{"compound": "Tl3NiMn2Cl9", "space_group": "P-3m1", "method": "r²SCAN+U shifted to the HSE06 gap", "onset of direct absorption at 1 per μm [eV]": 3.72, "theoretical onset above band gap [eV]": 0.01, "onset of direct absorption at 10 per μm [eV]": 3.84, "direct absorption at 589 nm [per μm]": 0.00, "efficiency of an ideal solar cell 0.5 μm thick by direct absorption [%]": 0.5}
{"compound": "Li4CrW2SbO12", "space_group": "P1", "method": "r²SCAN+U shifted to the HSE06 gap", "onset of direct absorption at 1 per μm [eV]": 3.45, "theoretical onset above band gap [eV]": 0.68, "onset of direct absorption at 10 per μm [eV]": 4.08, "direct absorption at 589 nm [per μm]": 0.00, "efficiency of an ideal solar cell 0.5 μm thick by direct absorption [%]": 1.7}
{"compound": "Na2Ag2CdBr6", "space_group": "C2/m", "method": "r²SCAN+rVV10 shifted to the HSE06 gap", "onset of direct absorption at 1 per μm [eV]": 3.87, "theoretical onset above band gap [eV]": 0.66, "onset of direct absorption at 10 per μm [eV]": 4.29, "direct absorption at 589 nm [per μm]": 0.00, "efficiency of an ideal solar cell 0.5 μm thick by direct absorption [%]": 0.4}
{"compound": "K2CdBrCl3", "space_group": "Immm", "method": "r²SCAN+rVV10 shifted to the HSE06 gap", "onset of direct absorption at 1 per μm [eV]": 4.85, "theoretical onset above band gap [eV]": 0.64, "onset of direct absorption at 10 per μm [eV]": 5.31, "direct absorption at 589 nm [per μm]": 0.00, "efficiency of an ideal solar cell 0.5 μm thick by direct absorption [%]": 0.0}
{"compound": "Na3AuS2", "space_group": "R-3c", "method": "r²SCAN shifted to the HSE06 gap", "onset of direct absorption at 1 per μm [eV]": 3.99, "theoretical onset above band gap [eV]": 0.54, "onset of direct absorption at 10 per μm [eV]": 4.31, "direct absorption at 589 nm [per μm]": 0.00, "efficiency of an ideal solar cell 0.5 μm thick by direct absorption [%]": 0.0}
{"compound": "ordered Sr0.75Ca0.25HBr", "space_group": "P4mm", "method": "r²SCAN+rVV10 shifted to the HSE06 gap", "onset of direct absorption at 1 per μm [eV]": 5.28, "theoretical onset above band gap [eV]": 0.46, "onset of direct absorption at 10 per μm [eV]": 5.79, "direct absorption at 589 nm [per μm]": 0.00, "efficiency of an ideal solar cell 0.5 μm thick by direct absorption [%]": 0.0}
{"compound": "K3Na3SnBr8", "space_group": "R-3m", "method": "r²SCAN+rVV10 shifted to the HSE06 gap", "onset of direct absorption at 1 per μm [eV]": 4.12, "theoretical onset above band gap [eV]": 0.30, "onset of direct absorption at 10 per μm [eV]": 4.18, "direct absorption at 589 nm [per μm]": 0.00, "efficiency of an ideal solar cell 0.5 μm thick by direct absorption [%]": 0.0}
{"compound": "C6H14Cl2N8Sn", "space_group": "P21/c", "method": "r²SCAN+rVV10 shifted to the HSE06 gap", "onset of direct absorption at 1 per μm [eV]": 5.91, "theoretical onset above band gap [eV]": 0.09, "onset of direct absorption at 10 per μm [eV]": 6.04, "direct absorption at 589 nm [per μm]": 0.00, "efficiency of an ideal solar cell 0.5 μm thick by direct absorption [%]": 0.0}